DFT results

- La2Si2O7 in non-crystalline form, reaction La-O + H2S → La-SH + H-O of one molecule with one La-O bond, at one 2.64 Å bond picked for a low transition state and for a low product, with the attacked La bonded to 9 O, and the leaving O to 3 La at angles of 95° and 138° to the bond, with the molecule beside it, before it reacts: r²SCAN+rVV10 (remark: a learned potential made the glass; other bonds change too) internuclear distance r between the attacked lanthanum and the leaving oxygen 2.62 angstrom, d(La–S) between the attacked atom and the S from the molecule 3.58 angstrom, S(molecule)–H(transferred) distance 1.37 angstrom, separation between the departing oxygen and the hydrogen being transferred 4.03 angstrom